r²SCAN ΔSCF on r²SCAN+rVV10 geometries run on β-Si3N4(0001) (6.0 NH2/nm², 6.0 NH/nm²), O atom (in C5CrO5; bonded to C; 2.4 Å above the adsorbate-free surface's top heavy atom; one of 4 alike) of the adsorbed product of the step Cr(CO)6 → Cr(CO)5* + CO, adsorbed at an areal density of 0.67/nm² (remark: not checked against measurements; the product may have lower forms; less sure, as electrons probably drifted into a level that the hole pulls down) finished: O 1s XPS chemical shift referenced to the O atom bonded to C in the free Cr(CO)6 molecule = -2.63 eV, O 1s BE shift due to final-state effects, referenced to O bound to C in Cr(CO)6 vapor = -1.01 eV
optB88-vdW//rev-vdW-DF2 run on reaction Ru(Me-amd)2(CO)2* → Ru(Me-amd)2(CO)* + CO* on Ru(0001) precovered with 5.0 O per nm², 1.59 nm² cell, Me-amd: N,N'-dimethylacetamidinate (remark: the same calculation in rev-vdW-DF2 missed its lab check on clean surfaces' barriers) finished: reaction barrier measured from the adsorbed reactant = 0.48 eV, transition-state energy referenced to the vapour-phase reactant = -3.28 eV
harmonic transition-state theory on rev-vdW-DF2 run on Co(CH2CHCH2)(CO)3* → Co(CO)3* + CH2CHCH2* over CoSi(100) terminated by Co and Si, CH2CHCH2 precoverage 2.6 nm⁻², lateral cell area: 1.56 nm² (remark: this method missed its lab check on clean surfaces' barriers; may be too fast, as any rise to the separated fragments isn't counted) finished: log10 of the forward rate coefficient in s⁻¹ at 200 °C = 1.7, log10 of the forward rate coefficient in s⁻¹ at 300 °C = 3.9, log10 of the forward rate coefficient in s⁻¹ at 400 °C = 5.4
r²SCAN+rVV10//rev-vdW-DF2 run on reaction ZrF4* + Si* → ZrF3* + SiF* on Si-terminated ZrSi2(021) (axes c < a < b) (remark: the same calculation in rev-vdW-DF2 missed its lab check; the saddle is only one stage's, and another may be higher; DFT didn't follow the whole path) finished: activation barrier with respect to the separately adsorbed reactants = 0.77 eV
r²SCAN+rVV10 with HSE06 band edges run on alpha-germanium monoselenide (space group Pnma, orthorhombic), Ag at an interstitial site, chemical potentials referenced to the elemental phases (remark: a lower state may be missing; not checked against measurements) finished: energy of defect formation with the Fermi level at the gap centre = 1.22 eV, defect charge state q (EF at midgap) = 1 e
HSE06 on r²SCAN geometries run on amorphous Ga-Zn oxide (Ga:Zn = 2:1), O atom (bonded to 2 Ga and 1 Zn; 2.62 Å from the defect) at interstitial H (charge -1; as H on metal; nearest metals Ga at 1.6 Å, Ga at 2.5 Å, Zn at 2.6 Å, Ga at 2.9 Å and Ga at 3.1 Å) (remark: such values missed their lab check; a learned potential made the glass; usually not the lowest form at this charge) finished: ¹⁷O NMR quadrupolar coupling parameter C_Q = 5.70 MHz
optB88-vdW//rev-vdW-DF2 run on the reaction MoBr4* → MoBr3* + Br* on Mo(110) precovered with 10.7 Si per nm², 1.12 nm² cell (remark: the same calculation in rev-vdW-DF2 missed its lab check on clean surfaces' barriers; no saddle was found on the path) finished: E_max(proposed path) − E(adsorbed reactant) = 0.10 eV, maximum energy along the proposed reaction path, relative to the gas-phase reactant = -2.35 eV
r²SCAN on r²SCAN+rVV10 geometries run on Cl-doped 2H-MoSe2 (P63/mmc, 6.25% of Se sites substituted, 2.0×10²¹ cm⁻³), 3D bulk layered phase, charge-neutral ordered dopants, undoped r2SCAN+rVV10 cell, 3m dopant site, no spin-orbit (remark: not checked against measurements; another form is close in energy, and other methods may prefer it; the sampled k-points may miss some valleys) finished: Fermi energy above the conduction band edge for jellium doping of the pure host to the same electron density = 0.240 eV